Simulation summary

crystal	system	functional	remark	result
an adlayer of atomic O on Co/Si-terminated CoSi2(110)	1.21 nm² cell	rev-vdW-DF2	the surface itself rearranges; lies above a mixture of thinner and denser layers in rev-vdW-DF2	work function (7.4 per nm²) 5.64 eV; mean Bader charge per adsorbate (7.4 per nm²) -1.59 e; work function (12.4 per nm²) 5.75 eV; mean Bader charge per adsorbate (12.4 per nm²) -1.58 e
random bcc W0.917Ru0.083 alloy	-	r2SCAN	-	lattice constant a 3.158 Å; mean Ru-Ru bond length 2.950 Å; mean Ru-W bond length 2.743 Å; mean W-W bond length 2.733 Å